{"compound": "o-HfO2", "space_group": "Pca21", "system": "Zr–F defect pair (Zr_Hf–F_O), charge 0, spin 1/2, on the O site with 3 Hf at a mean 2.10 Å, about C1 symmetry, nucleus: Hf with 7 O at 2.05 to 2.23 Å, 3.38 Å from the atom with the most spin", "method": "DD-PBE0 on HSE06 geometries", "remark": "hardly checked against measurements for such a metal; the electron may be partly the host's own; the isotropic part lacks core polarization", "A_iso(¹⁷⁷Hf) [MHz]": 25.4, "¹⁷⁷Hf anisotropic hyperfine parameter b (A∥ = a + 2b) [MHz]": -0.81}